With r2SCAN+U, we obtain for rhombohedral titanium vanadium oxide (TiVO₃) (R3c, #161) an electron mass (in the ab plane) of 4.7 m_e and an electron mass (along c) of 3.6 m_e.
Calculations on triclinic C₂₂H₄₄N₂O₄ (P1̄, #2) with r2SCAN+rVV10 yield an electron mass (along b) of 1.5 m_e and an electron mass (at 3° from the normal to the bc plane) of 5.0 m_e.
Calculations on trigonal CsKNaBi intermetallic (P3̄m1, #164) with r2SCAN+rVV10 yield an electron mass (in the ab plane) of 0.12 m_e and an electron mass (along c) of 0.19 m_e.
Calculations on rhombohedral Cs₂CaP₂O₆ (R3̄m, #166) with r2SCAN yield an electron mass (in the ab plane) of 0.90 m_e and an electron mass (along c) of 0.77 m_e.
Calculations on γ-Hf(H₂PO₄)(PO₄)·2H₂O with r2SCAN+rVV10 yield an electron mass (along a) of 1.8 m_e and an electron mass (along b) of 5.1 m_e.
Calculations on monoclinic gold hafnium telluride (Au₂HfTe₃) (C2/m, #12) with r2SCAN+rVV10 yield an electron mass (along b) of 0.34 m_e, an electron mass (at 13° from the normal to the ab plane) of 0.55 m_e and an electron mass (at 13° from a) of 0.86 m_e.
With r2SCAN+rVV10, we obtain for monoclinic UBr₃F (C2/m, #12) an electron mass (at 5° from c) of 8.1 m_e, an electron mass (along b) of 9.7 m_e and an electron mass (at 5° from the normal to the bc plane) of 38 m_e.
Calculations on γ-SeO₂ with r2SCAN+rVV10 yield an electron mass (along a) of 0.46 m_e, an electron mass (along b) of 1.4 m_e and an electron mass (along c) of 7.4 m_e.
With r2SCAN+rVV10, we obtain for monoclinic zinc beryllium telluride (ZnBeTe₂) (Cm, #8) an electron mass (at 2° from c) of 0.22 m_e, an electron mass (along b) of 0.51 m_e and an electron mass (at 2° from the normal to the bc plane) of 1.4 m_e.
Calculations on triclinic Fe₂CrTi₃(PO₄)₆ (P1, #1) with r2SCAN+U yield an electron mass (at 9° from [111]) of 19 m_e.
With r2SCAN, we obtain for BaSr4O5 (C2/m) an electron mass (along b) of 0.43 m_e, an electron mass (at 22° from a) of 0.49 m_e and an electron mass (at 22° from the normal to the ab plane) of 0.80 m_e.
Calculations on monoclinic potassium terbium chloride (K₃TbCl₆) (P2₁/c, #14) with r2SCAN+rVV10 yield an electron mass (along b) of 9.6 m_e, an electron mass (at 11° from c) of 14 m_e and an electron mass (at 11° from the normal to the bc plane) of 26 m_e.
Calculations on orthorhombic thallium uranium sulfide (Tl₃US₄) (Cmmm, #65) with r2SCAN+rVV10 yield an electron mass (along a) of 5.5 m_e, an electron mass (along c) of 8.6 m_e and an electron mass (along b) of 12 m_e.
With r2SCAN+rVV10, we obtain for tetragonal CH₂N₄O (P4₁2₁2, #92) an electron mass (in the ab plane) of 4.9 m_e.
With r2SCAN+rVV10, we obtain for orthorhombic rubidium lutetium manganese sulfide (RbLuMnS₃) (Cmcm, #63) an electron mass (along c) of 1.9 m_e, an electron mass (along a) of 2.3 m_e and an electron mass (along b) of 20 m_e.
Calculations on monoclinic sodium cadmium platinum oxide (Na₂CdPt₂O₆) (C2/m, #12) with r2SCAN yield an electron mass (along b) of 1.3 m_e, an electron mass (at 15° from a) of 1.5 m_e and an electron mass (at 15° from the normal to the ab plane) of 3.1 m_e.
With r2SCAN+rVV10, we obtain for orpiment (As₂S₃) an electron mass (at 28° from the normal to the bc plane) of 1.3 m_e, an electron mass (along b) of 1.4 m_e and an electron mass (at 28° from c) of 2.1 m_e.
With r2SCAN+U+rVV10, we obtain for CsCo2ScCl8 (C2/m) an electron mass (along b) of 11 m_e and an electron mass (at 2° from a) of 22 m_e.
Calculations on Ba2NiPtO6 (P-3m1) with r2SCAN+U yield an electron mass (in the ab plane) of 2.2 m_e and an electron mass (along c) of 2.3 m_e.
Calculations on triclinic C₁₃H₁₄Br₂ (P1̄, #2) with r2SCAN+rVV10 yield an electron mass (at 11° from [1−1−1]) of 5.0 m_e, an electron mass (at 14° from [110]) of 19 m_e and an electron mass (at 3° from [101]) of 39 m_e.
Calculations on monoclinic sodium technetium nitride (Na₄TcN₃) (Cc, #9) with r2SCAN yield an electron mass (at 9° from the normal to the ab plane) of 7.3 m_e, an electron mass (along b) of 9.2 m_e and an electron mass (at 9° from a) of 14 m_e.
With r2SCAN, we obtain for monoclinic AlB₁₂C₂ (Cm, #8) an electron mass (at 24° from the normal to the ab plane) of 0.57 m_e, an electron mass (at 24° from a) of 0.96 m_e and an electron mass (along b) of 1.3 m_e.
With r2SCAN+U, we obtain for monoclinic magnesium manganese titanium oxide (MgMn₃TiO₈) (Cm, #8) an electron mass (at 3° from c) of 2.2 m_e, an electron mass (at 3° from the normal to the bc plane) of 4.2 m_e and an electron mass (along b) of 6.6 m_e.
Calculations on trigonal La₂GeBr₂ (P3̄m1, #164) with r2SCAN+rVV10 yield an electron mass (in the ab plane) of 0.32 m_e and an electron mass (along c) of 0.95 m_e.
Calculations on triclinic C₁₆H₁₁BrO₂ (P1̄, #2) with r2SCAN+rVV10 yield an electron mass (at 6° from the normal to the ac plane) of 1.3 m_e, an electron mass (at 6° from a) of 14 m_e and an electron mass (normal to the ab plane) of 35 m_e.
Calculations on orthorhombic potassium gadolinium iron oxide (KGdFeO₃) (Cmcm, #63) with r2SCAN+U yield an electron mass (along a) of 0.45 m_e, an electron mass (along b) of 0.59 m_e and an electron mass (along c) of 1.2 m_e.
With r2SCAN, we obtain for monoclinic lithium cerium promethium selenide (Li₂CePmSe₄) (P2/m, #10) an electron mass (at 4° from [10−1]) of 0.56 m_e, an electron mass (along b) of 0.59 m_e and an electron mass (at 7° from [101]) of 0.61 m_e.
Calculations on monoclinic H₂SO₄ (P2₁/c, #14) with r2SCAN+rVV10 yield an electron mass (along b) of 0.53 m_e, an electron mass (at 2° from a) of 0.54 m_e and an electron mass (at 2° from the normal to the ab plane) of 0.60 m_e.
With r2SCAN, we obtain for monoclinic SrMo₂O₄(AsO₄)₂ (P2₁/c, #14) an electron mass (at 16° from a) of 1.5 m_e, an electron mass (at 16° from the normal to the ab plane) of 5.2 m_e and an electron mass (along b) of 8.1 m_e.
Calculations on tetragonal SrCl₂F₈ (I422, #97) with r2SCAN yield an electron mass (in the ab plane) of 2.1 m_e and an electron mass (along c) of 1.6 m_e.
With r2SCAN, we obtain for rhombohedral potassium thallium bismuth fluoride (K₂TlBiF₆) (R3, #146) an electron mass (in the ab plane) of 0.88 m_e and an electron mass (along c) of 0.84 m_e.
Calculations on triclinic Sr₂ZnNi₂(PO₄)₄ (P1, #1) with r2SCAN+U yield an electron mass (at 17° from [11−1]) of 6.4 m_e, an electron mass (at 15° from [1−10]) of 12 m_e and an electron mass (at 13° from [111]) of 14 m_e.